Relaxed structures from a DFT study of these cases:
- a 2-atom Nb cluster on bare monoclinic HfO2(-111)
- a single Nb adatom on bare monoclinic HfO2(-111)
- a 3-atom Nb cluster on bare monoclinic HfO2(-111)
- a 4-atom Nb cluster on bare monoclinic HfO2(-111)
- a 5-atom Nb cluster on bare monoclinic HfO2(-111)
- a 6-atom Nb cluster on bare monoclinic HfO2(-111)

They can include metastable forms and reference structures, such as a clean host or a free molecule. Learned potentials proposed many of the starting structures, and made any amorphous part.

A slab (Hf36Nb5O72, net moment 1 μB), relaxed in rev-vdW-DF2 with the first 36 atoms held:
113
Lattice="11.8704 0 0 -4.9449 11.0328 0 0 0 27.3" pbc="T T F"
O 7.924 3.174 2
O 2.319 6.852 2
O -3.286 10.529 2
O 10.59 0.416 2.448
O 4.985 4.093 2.448
O -0.62 7.771 2.448
O 4.385 0.5 2.553
O -1.22 4.177 2.553
O 5.045 7.855 2.553
O 8.164 0.628 2.949
Hf 9.442 2.306 2.904
O 2.559 4.306 2.949
Hf 3.837 5.984 2.904
O -3.046 7.983 2.949
Hf -1.768 9.662 2.904
O 1.771 1.988 3.136
O 8.036 5.665 3.136
O 2.431 9.343 3.136
Hf 3.79 2.556 3.16
Hf -1.815 6.234 3.16
Hf 4.451 9.911 3.16
Hf 6.25 0.095 3.445
Hf 0.579 0.316 3.425
Hf 0.645 3.772 3.445
Hf 6.844 3.994 3.425
Hf 6.91 7.45 3.445
Hf 1.239 7.671 3.425
O 5.826 2.098 3.943
O 0.221 5.776 3.943
O 6.486 9.454 3.943
O -0.571 2.208 4.154
O 5.695 5.886 4.154
O 0.09 9.564 4.154
O 8.513 3.06 4.492
O 2.908 6.738 4.492
O -2.697 10.416 4.492
O 3.732 2.893 5.149
O -1.879 6.577 5.129
O 4.388 10.23 5.15
O 6.642 0.181 5.512
O 1.032 3.835 5.517
O 7.298 7.543 5.51
O 0.88 7.631 5.74
O 0.232 0.263 5.752
O 6.489 3.933 5.754
Hf 5.481 2.028 6.044
Hf 6.148 9.37 6.045
Hf -0.115 5.699 6.06
O 4.209 0.426 6.215
O -1.388 4.085 6.234
Hf -0.286 2.24 6.314
Hf 5.985 5.924 6.323
O 4.883 7.781 6.261
Hf 0.374 9.597 6.298
Hf 8.532 3.53 6.511
Hf 2.919 7.19 6.515
Hf -2.677 10.888 6.51
O 9.622 1.663 6.574
O 4.041 5.345 6.586
O -1.565 9.033 6.625
Hf 8.373 0.071 6.765
Hf 2.764 3.775 6.78
Hf -2.823 7.407 6.766
O 1.768 1.841 7.097
O 8.019 5.514 7.058
O 2.413 9.179 7.085
O 7.21 1.906 7.329
O 1.627 5.618 7.256
O -3.996 9.271 7.32
O -1.142 6.503 7.631
O 4.535 2.865 7.686
O 5.199 10.266 7.681
O 0.424 10.107 8.343
O -0.322 2.552 8.37
O 5.946 6.261 8.373
O 8.808 3.576 8.662
O 3.257 7.305 8.696
O -2.403 10.935 8.656
O 2.459 3.696 8.881
O -3.205 7.329 8.895
O 3.094 11.003 8.881
Hf 2.109 9.109 9.346
Hf 1.419 1.788 9.36
Hf 7.591 1.977 9.381
Hf 7.603 5.438 9.382
Hf -3.631 9.354 9.37
Hf 2.037 5.719 9.452
O 0.755 7.515 9.501
O 0.063 5.044 9.625
Hf 4.479 3.167 9.67
Hf -1.216 6.899 9.682
Hf 5.158 10.611 9.655
O 0.243 0.126 9.809
O 6.493 3.727 9.763
O 6.315 8.831 9.851
Hf -0.585 10.802 9.907
O 5.721 1.384 9.951
Hf -1.307 3.431 9.953
Hf 5.061 7.142 10.067
O 9.456 1.587 10.307
O 4.049 5.156 10.327
O -1.78 8.988 10.263
O 3.265 1.642 10.387
O 9.453 5.294 10.521
O 3.919 9.167 10.521
O 0.421 2.724 10.873
O 6.671 6.302 10.866
O 0.847 9.754 10.93
Nb 0.593 4.723 11.767
Nb 0.82 7.678 11.756
Nb 2.998 5.871 12.177
Nb 3.162 8.158 12.301
Nb -1.398 5.739 12.377

A slab (Hf36Nb5O72, net moment 1 μB), relaxed in PBEsol with the first 36 atoms held:
113
Lattice="11.8704 0 0 -4.9449 11.0328 0 0 0 27.3" pbc="T T F"
O 7.924 3.174 2
O 2.319 6.852 2
O -3.286 10.529 2
O 10.59 0.416 2.448
O 4.985 4.093 2.448
O -0.62 7.771 2.448
O 4.385 0.5 2.553
O -1.22 4.177 2.553
O 5.045 7.855 2.553
O 8.164 0.628 2.949
Hf 9.442 2.306 2.904
O 2.559 4.306 2.949
Hf 3.837 5.984 2.904
O -3.046 7.983 2.949
Hf -1.768 9.662 2.904
O 1.771 1.988 3.136
O 8.036 5.665 3.136
O 2.431 9.343 3.136
Hf 3.79 2.556 3.16
Hf -1.815 6.234 3.16
Hf 4.451 9.911 3.16
Hf 6.25 0.095 3.445
Hf 0.579 0.316 3.425
Hf 0.645 3.772 3.445
Hf 6.844 3.994 3.425
Hf 6.91 7.45 3.445
Hf 1.239 7.671 3.425
O 5.826 2.098 3.943
O 0.221 5.776 3.943
O 6.486 9.454 3.943
O -0.571 2.208 4.154
O 5.695 5.886 4.154
O 0.09 9.564 4.154
O 8.513 3.06 4.492
O 2.908 6.738 4.492
O -2.697 10.416 4.492
O 3.724 2.897 5.134
O -1.863 6.562 5.128
O 4.391 10.247 5.131
O 6.627 0.158 5.5
O 1.04 3.862 5.505
O 7.296 7.531 5.49
O 0.227 0.269 5.731
O 6.49 3.954 5.721
O 0.897 7.622 5.729
Hf -0.108 5.686 6.023
Hf 6.139 9.376 6.019
Hf 5.469 2.03 6.056
O 4.209 0.42 6.216
O -1.391 4.109 6.194
O 4.873 7.781 6.188
Hf -0.28 2.261 6.291
Hf 5.976 5.918 6.27
Hf 0.376 9.598 6.272
Hf 8.525 3.514 6.481
Hf 2.932 7.215 6.492
O -1.578 9.029 6.548
Hf -2.688 10.897 6.489
O 9.651 1.67 6.577
O 4.042 5.363 6.596
Hf 8.368 0.099 6.744
Hf -2.828 7.446 6.715
Hf 2.804 3.738 6.79
O 8.034 5.508 7.034
O 1.737 1.843 7.072
O 2.413 9.197 7.077
O 7.224 1.928 7.223
O 1.626 5.603 7.288
O -4.007 9.259 7.267
O -1.067 6.588 7.628
O 5.181 10.219 7.638
O 4.499 2.869 7.658
O -0.307 2.734 8.312
O 6.04 6.421 8.295
O 0.37 9.997 8.31
O 8.868 3.596 8.613
O 3.233 7.276 8.617
O -2.415 10.862 8.578
O 8.065 0.011 8.83
O -3.168 7.36 8.807
O 2.415 3.691 8.896
Hf 7.776 5.435 9.24
Hf 1.32 1.792 9.347
Hf 2.007 5.71 9.33
Hf 2.096 9.157 9.33
Hf -3.625 9.333 9.314
Hf 7.656 2.035 9.376
O 6.413 3.809 9.529
Hf -1.104 6.949 9.585
Hf 5.139 10.509 9.607
O 0.213 0.072 9.653
O 5.674 1.4 9.739
O 0.912 7.52 9.706
Hf 4.379 3.182 9.776
Hf -0.662 10.78 9.825
Hf -1.211 3.558 9.939
O 0.102 5.199 9.856
Hf 5.061 7.091 9.867
O 6.374 8.759 9.902
O 3.187 1.567 10.249
O 3.837 5.358 10.236
O -1.751 8.965 10.238
O 9.633 1.5 10.266
O -2.292 5.467 10.289
O 3.931 8.996 10.324
O 0.325 2.646 10.796
O 6.584 6.075 10.825
O 1.02 10.089 10.838
Nb 6.758 4.048 11.644
Nb 6.245 1.018 11.775
Nb 8.503 1.937 12.036
Nb 4.92 3.032 12.858
Nb 6.932 2.573 14.041

A slab (Hf36Nb5O72, net moment 1 μB), relaxed in rev-vdW-DF2 with the first 36 atoms held:
113
Lattice="11.8704 0 0 -4.9449 11.0328 0 0 0 27.3" pbc="T T F"
O 7.924 3.174 2
O 2.319 6.852 2
O -3.286 10.529 2
O 10.59 0.416 2.448
O 4.985 4.093 2.448
O -0.62 7.771 2.448
O 4.385 0.5 2.553
O -1.22 4.177 2.553
O 5.045 7.855 2.553
O 8.164 0.628 2.949
Hf 9.442 2.306 2.904
O 2.559 4.306 2.949
Hf 3.837 5.984 2.904
O -3.046 7.983 2.949
Hf -1.768 9.662 2.904
O 1.771 1.988 3.136
O 8.036 5.665 3.136
O 2.431 9.343 3.136
Hf 3.79 2.556 3.16
Hf -1.815 6.234 3.16
Hf 4.451 9.911 3.16
Hf 6.25 0.095 3.445
Hf 0.579 0.316 3.425
Hf 0.645 3.772 3.445
Hf 6.844 3.994 3.425
Hf 6.91 7.45 3.445
Hf 1.239 7.671 3.425
O 5.826 2.098 3.943
O 0.221 5.776 3.943
O 6.486 9.454 3.943
O -0.571 2.208 4.154
O 5.695 5.886 4.154
O 0.09 9.564 4.154
O 8.513 3.06 4.492
O 2.908 6.738 4.492
O -2.697 10.416 4.492
O 3.721 2.899 5.149
O -1.867 6.562 5.142
O 4.387 10.252 5.146
O 6.634 0.16 5.514
O 1.044 3.863 5.52
O 7.302 7.532 5.505
O 6.487 3.951 5.742
O 0.894 7.619 5.75
O 0.223 0.268 5.752
Hf -0.107 5.689 6.045
Hf 6.139 9.381 6.039
Hf 5.471 2.033 6.079
O 4.208 0.419 6.234
O -1.395 4.109 6.22
O 4.871 7.781 6.206
Hf -0.28 2.261 6.317
Hf 5.976 5.919 6.294
Hf 0.376 9.598 6.295
Hf 8.523 3.507 6.504
Hf 2.929 7.21 6.514
Hf -2.689 10.892 6.51
O 9.649 1.664 6.599
O 4.041 5.358 6.617
O -1.578 9.023 6.566
Hf -2.829 7.438 6.743
Hf 8.364 0.09 6.776
Hf 2.802 3.729 6.817
O 1.739 1.839 7.103
O 8.032 5.505 7.066
O 2.415 9.194 7.104
O 7.218 1.922 7.268
O 1.618 5.597 7.328
O -4.013 9.256 7.305
O 4.502 2.858 7.699
O -1.064 6.578 7.672
O 5.183 10.209 7.681
O 6.028 6.413 8.338
O -0.311 2.727 8.356
O 0.363 9.986 8.351
O -2.404 10.858 8.612
O 8.862 3.594 8.659
O 3.236 7.272 8.653
O -3.169 7.355 8.849
O 8.059 0.005 8.881
O 2.417 3.684 8.942
Hf 7.767 5.433 9.288
Hf 1.322 1.792 9.403
Hf 7.648 2.027 9.439
Hf 2.002 5.704 9.383
Hf 2.094 9.153 9.386
Hf -3.625 9.329 9.367
O 6.409 3.811 9.596
Hf -1.111 6.943 9.645
O 0.214 0.07 9.704
Hf 5.137 10.507 9.663
O 5.667 1.393 9.809
Hf 4.38 3.18 9.836
O 0.908 7.515 9.765
O 0.096 5.186 9.906
Hf 5.055 7.089 9.932
Hf -0.663 10.775 9.883
Hf -1.22 3.546 10.003
O 6.374 8.752 9.957
O 9.632 1.494 10.321
O 3.181 1.559 10.331
O 3.828 5.354 10.312
O -1.76 8.96 10.314
O -2.306 5.462 10.365
O 3.924 8.989 10.402
O 0.333 2.644 10.866
O 6.59 6.082 10.891
O 1.023 10.076 10.904
Nb 6.76 4.046 11.744
Nb 6.254 1.01 11.881
Nb 8.519 1.931 12.127
Nb 4.899 3.037 12.946
Nb 6.934 2.579 14.153

A slab (Hf36Nb6O72), relaxed in r2SCAN+rVV10 with the first 36 atoms held:
114
Lattice="11.8704 0 0 -4.9449 11.0328 0 0 0 27.3" pbc="T T F"
O 7.924 3.174 2
O 2.319 6.852 2
O -3.286 10.529 2
O 10.59 0.416 2.448
O 4.985 4.093 2.448
O -0.62 7.771 2.448
O 4.385 0.5 2.553
O -1.22 4.177 2.553
O 5.045 7.855 2.553
O 8.164 0.628 2.949
Hf 9.442 2.306 2.904
O 2.559 4.306 2.949
Hf 3.837 5.984 2.904
O -3.046 7.983 2.949
Hf -1.768 9.662 2.904
O 1.771 1.988 3.136
O 8.036 5.665 3.136
O 2.431 9.343 3.136
Hf 3.79 2.556 3.16
Hf -1.815 6.234 3.16
Hf 4.451 9.911 3.16
Hf 6.25 0.095 3.445
Hf 0.579 0.316 3.425
Hf 0.645 3.772 3.445
Hf 6.844 3.994 3.425
Hf 6.91 7.45 3.445
Hf 1.239 7.671 3.425
O 5.826 2.098 3.943
O 0.221 5.776 3.943
O 6.486 9.454 3.943
O -0.571 2.208 4.154
O 5.695 5.886 4.154
O 0.09 9.564 4.154
O 8.513 3.06 4.492
O 2.908 6.738 4.492
O -2.697 10.416 4.492
O 3.747 2.908 5.131
O -1.875 6.592 5.131
O 4.407 10.274 5.129
O 6.649 0.187 5.503
O 1.035 3.86 5.495
O 7.302 7.533 5.506
O 0.221 0.271 5.731
O 6.495 3.949 5.732
O 0.889 7.621 5.745
Hf 5.486 2.015 6.034
Hf -0.141 5.714 6.037
Hf 6.163 9.381 6.059
O 4.218 0.432 6.173
O -1.401 4.101 6.16
O 4.87 7.78 6.165
Hf -0.285 2.242 6.263
Hf 5.976 5.935 6.266
Hf 0.381 9.61 6.293
Hf 8.539 3.543 6.471
Hf 2.935 7.224 6.49
Hf -2.681 10.877 6.492
O 9.651 1.68 6.618
O 4.047 5.346 6.588
O -1.556 9.034 6.585
Hf 8.394 0.062 6.749
Hf 2.772 3.763 6.724
Hf -2.833 7.474 6.785
O 1.774 1.843 7.018
O 2.432 9.195 7.046
O 8.01 5.524 7.057
O 7.224 1.935 7.281
O 1.619 5.59 7.282
O -3.982 9.305 7.281
O -1.133 6.498 7.639
O 4.508 2.862 7.66
O 5.128 10.164 7.657
O -0.185 2.813 8.25
O 6.023 6.463 8.293
O 0.411 10.085 8.29
O 2.628 0.001 8.596
O 8.831 3.625 8.595
O 3.263 7.221 8.597
O 2.462 3.674 8.845
O 8.023 0.037 8.866
O -3.16 7.389 8.88
Hf 1.506 1.771 9.248
Hf 7.724 5.485 9.24
Hf 7.594 2.043 9.314
Hf 2.012 5.681 9.318
Hf 2.035 9.157 9.335
O 0.067 0.255 9.37
Hf -3.526 9.498 9.488
Hf 4.488 3.271 9.624
O 6.48 3.858 9.556
O 0.923 7.453 9.594
Hf -1.085 6.904 9.669
Hf 5.051 10.592 9.672
Hf -1.207 3.498 9.786
O 5.698 1.546 9.886
O 0.121 5.122 9.852
Hf 5.013 7.18 9.853
Hf -0.516 10.884 9.949
O 6.369 8.845 9.964
O -1.497 8.908 10.075
O 9.458 1.691 10.216
O 3.895 5.31 10.239
O 3.896 8.987 10.302
O -2.358 5.27 10.379
O 3.259 1.791 10.526
O 0.288 2.61 10.797
O 6.605 6.229 10.79
O 1.038 9.992 10.79
Nb 0.167 0.709 11.638
Nb 2.302 0.252 12.027
Nb -2.207 8.562 12.1
Nb 7.062 9.202 12.08
Nb -2.198 6.196 12.393
Nb 7.437 6.879 12.558

A slab (Hf36Nb6O72), relaxed in r2SCAN+rVV10 with the first 36 atoms held:
114
Lattice="11.8704 0 0 -4.9449 11.0328 0 0 0 27.3" pbc="T T F"
O 7.924 3.174 2
O 2.319 6.852 2
O -3.286 10.529 2
O 10.59 0.416 2.448
O 4.985 4.093 2.448
O -0.62 7.771 2.448
O 4.385 0.5 2.553
O -1.22 4.177 2.553
O 5.045 7.855 2.553
O 8.164 0.628 2.949
Hf 9.442 2.306 2.904
O 2.559 4.306 2.949
Hf 3.837 5.984 2.904
O -3.046 7.983 2.949
Hf -1.768 9.662 2.904
O 1.771 1.988 3.136
O 8.036 5.665 3.136
O 2.431 9.343 3.136
Hf 3.79 2.556 3.16
Hf -1.815 6.234 3.16
Hf 4.451 9.911 3.16
Hf 6.25 0.095 3.445
Hf 0.579 0.316 3.425
Hf 0.645 3.772 3.445
Hf 6.844 3.994 3.425
Hf 6.91 7.45 3.445
Hf 1.239 7.671 3.425
O 5.826 2.098 3.943
O 0.221 5.776 3.943
O 6.486 9.454 3.943
O -0.571 2.208 4.154
O 5.695 5.886 4.154
O 0.09 9.564 4.154
O 8.513 3.06 4.492
O 2.908 6.738 4.492
O -2.697 10.416 4.492
O 3.738 2.871 5.131
O -1.871 6.575 5.131
O 4.387 10.253 5.13
O 6.641 0.181 5.504
O 1.034 3.849 5.493
O 7.289 7.519 5.509
O 0.224 0.277 5.724
O 6.502 3.944 5.737
O 0.888 7.616 5.737
Hf 5.501 2.008 6.029
Hf -0.127 5.704 6.025
Hf 6.13 9.399 6.077
O 4.226 0.429 6.233
O -1.39 4.108 6.189
O 4.88 7.768 6.238
Hf -0.29 2.237 6.271
Hf 5.982 5.919 6.287
Hf 0.378 9.603 6.281
Hf 8.54 3.542 6.484
O 4.022 5.34 6.54
Hf 2.934 7.203 6.483
Hf -2.678 10.87 6.494
O 9.645 1.692 6.593
O -1.567 9.027 6.553
Hf 2.773 3.752 6.718
Hf -2.845 7.465 6.744
Hf 8.419 0.06 6.783
O 1.764 1.822 7.045
O 2.418 9.191 7.043
O 8.044 5.529 7.061
O -3.98 9.307 7.245
O 7.225 1.922 7.291
O 1.602 5.575 7.278
O 4.542 2.91 7.636
O -1.085 6.548 7.642
O 5.138 10.227 7.649
O -0.232 2.751 8.292
O 5.974 6.224 8.33
O 0.329 9.934 8.313
O 8.801 3.602 8.607
O 3.191 7.198 8.595
O -2.341 10.973 8.666
O 2.433 3.651 8.813
O -3.148 7.394 8.837
O 3.066 11.029 8.9
Hf 1.465 1.77 9.266
Hf 7.583 2.014 9.332
Hf 7.705 5.468 9.297
Hf 1.983 5.636 9.32
Hf 2 9.083 9.256
Hf -3.569 9.415 9.414
O 0.107 0.174 9.516
Hf 4.511 3.259 9.593
Hf -1.125 6.85 9.61
O 0.88 7.403 9.652
O 6.314 8.775 9.664
O 5.659 1.472 9.809
Hf -1.244 3.458 9.842
O 6.512 3.82 9.764
Hf 5.03 10.578 9.835
O 0.11 5.08 9.885
Hf 4.946 7.078 9.885
Hf -0.493 10.795 10.008
O 9.417 1.712 10.222
O 3.881 5.228 10.201
O -2.33 5.33 10.321
O -1.58 8.82 10.318
O 3.83 8.9 10.279
O 3.255 1.846 10.454
O 0.235 2.467 10.838
O 6.757 6.47 10.82
O 1.094 9.934 10.778
Nb 0.359 0.474 11.682
Nb 6.78 8.398 11.71
Nb 2.743 0.78 12.208
Nb -2.639 9.465 12.161
Nb 4.245 8.76 12.371
Nb 5.346 10.584 12.927

A slab (Hf36Nb6O72), relaxed in r2SCAN+rVV10 with the first 36 atoms held:
114
Lattice="11.8704 0 0 -4.9449 11.0328 0 0 0 27.3" pbc="T T F"
O 7.924 3.174 2
O 2.319 6.852 2
O -3.286 10.529 2
O 10.59 0.416 2.448
O 4.985 4.093 2.448
O -0.62 7.771 2.448
O 4.385 0.5 2.553
O -1.22 4.177 2.553
O 5.045 7.855 2.553
O 8.164 0.628 2.949
Hf 9.442 2.306 2.904
O 2.559 4.306 2.949
Hf 3.837 5.984 2.904
O -3.046 7.983 2.949
Hf -1.768 9.662 2.904
O 1.771 1.988 3.136
O 8.036 5.665 3.136
O 2.431 9.343 3.136
Hf 3.79 2.556 3.16
Hf -1.815 6.234 3.16
Hf 4.451 9.911 3.16
Hf 6.25 0.095 3.445
Hf 0.579 0.316 3.425
Hf 0.645 3.772 3.445
Hf 6.844 3.994 3.425
Hf 6.91 7.45 3.445
Hf 1.239 7.671 3.425
O 5.826 2.098 3.943
O 0.221 5.776 3.943
O 6.486 9.454 3.943
O -0.571 2.208 4.154
O 5.695 5.886 4.154
O 0.09 9.564 4.154
O 8.513 3.06 4.492
O 2.908 6.738 4.492
O -2.697 10.416 4.492
O 3.731 2.893 5.133
O -1.872 6.579 5.128
O 4.399 10.238 5.132
O 6.638 0.174 5.493
O 1.027 3.842 5.505
O 7.304 7.539 5.504
O 0.234 0.269 5.732
O 6.49 3.938 5.74
O 0.886 7.633 5.723
Hf 5.483 2.022 6.024
Hf 6.155 9.371 6.033
Hf -0.125 5.714 6.058
O 4.213 0.429 6.197
O -1.387 4.097 6.22
O 4.885 7.787 6.209
Hf -0.287 2.242 6.279
Hf 5.986 5.926 6.294
Hf 0.371 9.593 6.277
O 9.632 1.664 6.547
Hf 8.535 3.533 6.488
Hf 2.933 7.205 6.487
Hf -2.673 10.899 6.489
O 4.04 5.351 6.572
O -1.565 9.042 6.597
Hf 8.378 0.078 6.724
Hf 2.762 3.781 6.745
Hf -2.812 7.421 6.767
O 8.031 5.513 7.044
O 2.429 9.187 7.042
O 1.757 1.846 7.078
O 1.628 5.627 7.236
O 7.205 1.894 7.279
O -3.986 9.286 7.286
O 4.52 2.866 7.64
O -1.119 6.543 7.643
O 5.195 10.263 7.647
O -0.307 2.615 8.321
O 5.965 6.316 8.306
O 0.443 10.105 8.297
O 8.799 3.507 8.585
O 3.297 7.331 8.642
O -2.394 10.94 8.613
O 2.448 3.708 8.833
O 3.107 11.019 8.832
O -3.196 7.363 8.868
Hf 1.421 1.818 9.336
Hf 7.59 1.973 9.326
Hf 7.616 5.432 9.311
Hf 2.147 9.121 9.282
Hf -3.612 9.37 9.332
Hf 2.06 5.75 9.378
O 0.791 7.51 9.423
Hf 4.481 3.162 9.603
Hf 5.17 10.65 9.61
O 0.25 0.162 9.736
O 6.49 3.732 9.68
O 0.073 5.082 9.69
Hf -1.221 6.842 9.723
O 6.333 8.869 9.813
Hf -0.589 10.804 9.835
O 5.706 1.395 9.872
Hf -1.293 3.456 9.854
Hf 5.108 7.189 9.98
O 4.052 5.177 10.201
O 9.467 5.258 10.239
O -1.781 9.014 10.234
O 3.261 1.649 10.316
O 9.47 1.612 10.251
O 3.952 9.244 10.512
O 0.385 2.756 10.839
O 6.668 6.306 10.781
O 0.865 9.792 10.842
Nb 0.949 7.796 11.613
Nb 0.76 4.748 11.808
Nb 3.13 5.632 12.101
Nb 3.229 8.102 12.263
Nb -0.624 6.248 13.215
Nb 1.476 6.433 14.119

A slab (Hf36Nb6O72), relaxed in PBEsol with the first 36 atoms held:
114
Lattice="11.8704 0 0 -4.9449 11.0328 0 0 0 27.3" pbc="T T F"
O 7.924 3.174 2
O 2.319 6.852 2
O -3.286 10.529 2
O 10.59 0.416 2.448
O 4.985 4.093 2.448
O -0.62 7.771 2.448
O 4.385 0.5 2.553
O -1.22 4.177 2.553
O 5.045 7.855 2.553
O 8.164 0.628 2.949
Hf 9.442 2.306 2.904
O 2.559 4.306 2.949
Hf 3.837 5.984 2.904
O -3.046 7.983 2.949
Hf -1.768 9.662 2.904
O 1.771 1.988 3.136
O 8.036 5.665 3.136
O 2.431 9.343 3.136
Hf 3.79 2.556 3.16
Hf -1.815 6.234 3.16
Hf 4.451 9.911 3.16
Hf 6.25 0.095 3.445
Hf 0.579 0.316 3.425
Hf 0.645 3.772 3.445
Hf 6.844 3.994 3.425
Hf 6.91 7.45 3.445
Hf 1.239 7.671 3.425
O 5.826 2.098 3.943
O 0.221 5.776 3.943
O 6.486 9.454 3.943
O -0.571 2.208 4.154
O 5.695 5.886 4.154
O 0.09 9.564 4.154
O 8.513 3.06 4.492
O 2.908 6.738 4.492
O -2.697 10.416 4.492
O 3.736 2.867 5.131
O -1.873 6.572 5.131
O 4.386 10.251 5.13
O 6.639 0.181 5.502
O 1.03 3.851 5.492
O 7.286 7.519 5.508
O 0.223 0.275 5.719
O 6.503 3.941 5.735
O 0.889 7.615 5.73
Hf 5.497 2.001 6.023
Hf -0.133 5.701 6.02
Hf 6.128 9.394 6.072
O 4.224 0.425 6.235
O -1.395 4.105 6.193
O 4.877 7.766 6.237
Hf -0.287 2.238 6.269
Hf 5.985 5.92 6.283
Hf 0.38 9.604 6.277
Hf 8.535 3.534 6.484
O 4.022 5.341 6.539
Hf 2.928 7.201 6.481
O -1.568 9.027 6.547
Hf -2.685 10.866 6.493
O 9.644 1.692 6.592
Hf 2.774 3.755 6.718
Hf -2.845 7.469 6.749
Hf 8.421 0.059 6.788
O 1.758 1.822 7.044
O 2.413 9.19 7.041
O 8.042 5.526 7.063
O -3.98 9.304 7.241
O 7.224 1.913 7.292
O 1.601 5.576 7.273
O 4.537 2.907 7.63
O -1.085 6.553 7.638
O 5.137 10.226 7.649
O -0.235 2.749 8.291
O 5.973 6.225 8.324
O 0.322 9.919 8.314
O 8.792 3.594 8.61
O 3.182 7.203 8.594
O -2.342 10.974 8.661
O 2.43 3.653 8.806
O -3.147 7.395 8.837
O 3.064 11.018 8.904
Hf 1.462 1.769 9.265
Hf 7.575 2.009 9.331
Hf 7.703 5.457 9.287
Hf 1.976 5.636 9.313
Hf 1.994 9.071 9.252
Hf -3.559 9.421 9.417
O 0.1 0.169 9.512
Hf 4.502 3.253 9.586
Hf -1.134 6.846 9.61
O 6.308 8.775 9.649
O 0.874 7.394 9.664
O 5.649 1.468 9.818
Hf -1.25 3.451 9.837
O 6.506 3.815 9.763
Hf 5.024 10.566 9.835
O 0.105 5.075 9.887
Hf 4.945 7.066 9.876
Hf -0.491 10.775 10.012
O 9.408 1.702 10.223
O 3.869 5.234 10.202
O -2.333 5.323 10.31
O -1.584 8.811 10.338
O 3.819 8.885 10.298
O 3.24 1.873 10.458
O 0.217 2.455 10.842
O 6.754 6.465 10.809
O 1.095 9.925 10.777
Nb 0.354 0.47 11.655
Nb 6.773 8.394 11.662
Nb 2.729 0.714 12.149
Nb -2.708 9.458 12.174
Nb 4.274 8.741 12.358
Nb 5.386 10.552 12.915

A slab (Hf36Nb6O72), relaxed in rev-vdW-DF2 with the first 36 atoms held:
114
Lattice="11.8704 0 0 -4.9449 11.0328 0 0 0 27.3" pbc="T T F"
O 7.924 3.174 2
O 2.319 6.852 2
O -3.286 10.529 2
O 10.59 0.416 2.448
O 4.985 4.093 2.448
O -0.62 7.771 2.448
O 4.385 0.5 2.553
O -1.22 4.177 2.553
O 5.045 7.855 2.553
O 8.164 0.628 2.949
Hf 9.442 2.306 2.904
O 2.559 4.306 2.949
Hf 3.837 5.984 2.904
O -3.046 7.983 2.949
Hf -1.768 9.662 2.904
O 1.771 1.988 3.136
O 8.036 5.665 3.136
O 2.431 9.343 3.136
Hf 3.79 2.556 3.16
Hf -1.815 6.234 3.16
Hf 4.451 9.911 3.16
Hf 6.25 0.095 3.445
Hf 0.579 0.316 3.425
Hf 0.645 3.772 3.445
Hf 6.844 3.994 3.425
Hf 6.91 7.45 3.445
Hf 1.239 7.671 3.425
O 5.826 2.098 3.943
O 0.221 5.776 3.943
O 6.486 9.454 3.943
O -0.571 2.208 4.154
O 5.695 5.886 4.154
O 0.09 9.564 4.154
O 8.513 3.06 4.492
O 2.908 6.738 4.492
O -2.697 10.416 4.492
O 3.732 2.866 5.145
O -1.878 6.573 5.147
O 4.382 10.252 5.145
O 6.643 0.182 5.516
O 1.035 3.851 5.506
O 7.292 7.52 5.522
O 0.222 0.273 5.74
O 6.499 3.939 5.755
O 0.885 7.613 5.751
Hf 5.497 2.004 6.045
Hf -0.133 5.704 6.041
Hf 6.129 9.396 6.095
O -1.396 4.104 6.212
O 4.218 0.425 6.258
Hf -0.287 2.239 6.294
Hf 5.984 5.919 6.306
O 4.875 7.764 6.254
Hf 0.379 9.605 6.301
Hf 8.533 3.53 6.505
Hf 2.926 7.195 6.501
Hf -2.689 10.858 6.516
O 9.643 1.687 6.612
O 4.02 5.335 6.555
O -1.57 9.021 6.569
Hf 2.772 3.745 6.746
Hf 8.42 0.051 6.816
Hf -2.849 7.459 6.781
O 1.757 1.817 7.078
O 8.04 5.522 7.093
O 2.413 9.187 7.07
O 7.218 1.908 7.33
O 1.593 5.569 7.311
O -3.988 9.298 7.288
O 4.544 2.904 7.672
O -1.083 6.544 7.682
O 5.14 10.216 7.689
O -0.246 2.736 8.336
O 5.965 6.22 8.365
O 0.315 9.915 8.352
O 8.797 3.591 8.646
O 3.19 7.196 8.625
O -2.346 10.967 8.711
O 2.43 3.646 8.851
O -3.155 7.386 8.888
O 3.067 11.013 8.952
Hf 1.458 1.761 9.317
Hf 7.7 5.456 9.346
Hf 1.993 9.072 9.299
Hf 7.572 2.005 9.384
Hf 1.974 5.63 9.364
Hf -3.568 9.41 9.484
O 0.097 0.163 9.582
Hf 4.497 3.248 9.645
Hf -1.134 6.84 9.667
O 0.876 7.392 9.719
O 6.297 8.768 9.726
O 6.505 3.813 9.831
O 5.646 1.459 9.865
Hf -1.254 3.443 9.902
O 0.105 5.065 9.945
Hf 4.942 7.06 9.933
Hf 5.019 10.558 9.905
Hf -0.502 10.772 10.069
O 9.397 1.702 10.305
O 3.859 5.232 10.281
O -2.341 5.316 10.389
O -1.585 8.806 10.392
O 3.804 8.869 10.37
O 3.236 1.861 10.523
O 1.095 9.922 10.838
O 0.227 2.452 10.909
O 6.75 6.459 10.878
Nb 0.36 0.46 11.757
Nb 6.763 8.398 11.77
Nb 2.747 0.718 12.26
Nb -2.689 9.447 12.272
Nb 4.238 8.737 12.455
Nb 5.342 10.57 13.003
